Calculated properties

compound; system; theory; remark; result
S-doped Σ9 (114)[1-10] symmetric tilt grain boundary in bcc W; interstitial, 1.17 solute atoms per nm²; r2SCAN + Landauer transport; "this method missed its lab check on pure metals' clean boundaries; may not be converged"; "impurity-induced excess boundary resistance (resistance × area) 0.11 fΩ m²; AR 1.44 fΩ m²; average probability of electron reflection 55.6 %; ballistic Landauer conductance per unit area 0.3864 ×10¹⁵ S/m²"
Si0.5Ge0.5(100), with OH on each dimer's Si and H on its Ge, on alternate sides of the row; "Mo atom (in F6Mo; bonded to 6 F, and to Ge of the surface) of reacted MoF6 (split into F5Mo (on Ge) and F (on Si)), coverage 0.82 per nm²"; HSE06 ΔSCF on r2SCAN+rVV10 geometries; "its lab check passed, but had no case like this; one random arrangement of the alloy; its calibration, in a metal, may not carry over; other products may be lower; less sure, as electrons probably drifted into a level that the hole pulls down; functionals disagree widely; less sure for a transition metal in a compound"; Mo 3d5/2 binding energy (referenced to the vacuum level of the adsorbate-free surface, calibrated to one measured line) 236.95 eV
a-InZnO (In:Zn = 2:1); O atom (bonded to 3 In and 1 Zn at 2.02 to 2.19 Å), defect-free, quenched sample 6; HSE06 on r2SCAN geometries; "such values missed their lab check; a learned potential made the glass; the sign means little, as η is near 1"; electric quadrupole coupling constant C_Q of the O-17 nucleus -1.78 MHz
gas-phase ligand exchange between WH3Cl2 and SiH4 to form WH4Cl and SiH3Cl; -; ωB97X-D3(BJ); -; "W-H bond length in the first product (bond formed by the reaction) 1.70 Å; MBO of the newly formed W–H bond in product 1 0.98; q_Hirshfeld(W) in product 1 0.42 e; d(Si–Cl) of the new bond in the second product 2.05 Å; Mayer bond order (MBO) of the newly formed Si–Cl bond in the second product 1.13; q_Hirshfeld(Si) in product 2 0.34 e"